DFT results

r2SCAN+rVV10 predicts that PbAs (C2/m, #12) (under uniaxial strain of -3% in the [001] direction) has a calculated band gap of 0.00 eV.

r2SCAN+D3(BJ) predicts that C6H6N2O2Te (P-1) (at 0.5 GPa) has a V/N of 11.0 A^3/atom.

GGA-PBEsol gives wurtzite CdS (P63mc) (+1% biaxial strain in the (10-10) plane) (remark: doubtful) a low-frequency dielectric constant of 9.8. When unstrained CdS (hexagonal, P63mc) is measured, the static permittivity is 8.9 (single crystal).

SevenNet-l3i5 (machine-learned potential) gives Ni7SnAl4 (P-3m1, #164) a Voigt–Reuss–Hill shear modulus of 26.36 GPa, a polycrystalline Young's modulus (Hill) of 74.88 GPa, a stiffness matrix element C11 of 248.6 GPa, a stiffness matrix element C12 of 138.5 GPa, a stiffness matrix element C13 of 116.4 GPa and a stiffness matrix element C33 of 192.2 GPa.

PBE0 predicts that Ca2Hf2S3O3 (Fmm2, #42) has a calculated band gap of 3.30 eV.

SevenNet-0+D3(BJ) (machine-learned potential) gives Rb2GeSb2 (Ibam, #72) (lattice fixed to that of Rb2SnSb2) a Voigt–Reuss–Hill shear modulus of 6.52 GPa, a polycrystalline Young's modulus (Hill) of 16.45 GPa, a ν_VRH of 0.261, an aggregate compressional wave velocity V_P of 2.283 km s⁻¹, a polycrystalline shear wave velocity of 1.298 km s⁻¹ and a θ_D from elastic constants of 123.8 K.

GGA-PBEsol gives ordered Ga0.6Al0.4As0.8Sb0.2 (Cm, #8) (lattice fixed to that of Ga3Al2P4Sb) an electron band mass of 0.32 mₑ.

HSE06 gives Ni3Co (P6_3/mmc, #194) ((0001) in-plane biaxial strain of +2.4%) (remark: doubtful: the cells may be in different spin or electronic states, so their differences needn't come from the stated change) a total magnetic moment per atom of 1.07 Bohr magnetons per atom. Experimentally, unstrained Ni3Co (Fm-3m) has a saturation moment per atom of 0.9 μB (extrapolated to 0 K and infinite field, magnetic induction).

MACE-MPA-0 (machine-learned potential) predicts that Ti3VPt2Si3 (P3m1) (remark: without LO-TO splitting) has a highest optical phonon frequency at Γ of 302 cm-1.

GGA-PBEsol gives CoPt3Mn4 (C2/m, #12) (remark: not the ground state) a calculated band gap of 0.00 eV.

GGA-PBEsol predicts that BaSi7P10 (P1) (-0.8% biaxial strain in the (001) plane) has a V/N of 19.8 A^3/atom.

HSE06 gives ordered Si0.75Ge0.25C (Cm, #8) (Cm ordering, 42% unlike pairs) a formation enthalpy of -0.13 eV per atom.